* CoMnO4 (Pmm2): r²SCAN+U+rVV10 ρ 5.04 g cm⁻³, decomposition energy (negative if stable) 258 meV atom⁻¹